Calculated properties

Q: What does rev-vdW-DF2//r²SCAN+rVV10 give for the etch step (*O)SiF3 + H2O(g) → *OH + SiF3(OH)(g) (H2O breaking the last Si-O back bond; once the site has reacted with 2 HF) on a-SiO₂ with a free-OH surface coverage of 1.4 groups/nm² (four-coordinate Si site, Si-F = 1.56/1.57/1.58 Å and Si-O = 1.59 Å in the initial state, 1.59 Å bond dissociates, 1.45 nm² periodic cell) (remark: r2SCAN+rVV10 missed its lab check on barriers; a higher saddle may lie on the way; one patch of a glass that a learned potential made; one site of one small amorphous model; the surface is metastable, as it has a lower form)?
A: The activation barrier (from the adsorbed state) is 0.93 eV, the transition-state energy (relative to the separated reactants) is 0.39 eV and the reverse barrier (from the adsorbed products) is 0.90 eV.